DFT results

According to HSE06, FHOZn (space group #62) (shear strain of +1.5% between the [100] and [010] directions) (remark: without LO-TO splitting) has a maximum zone-center phonon frequency (no LO-TO splitting) of 3743 cm^-1.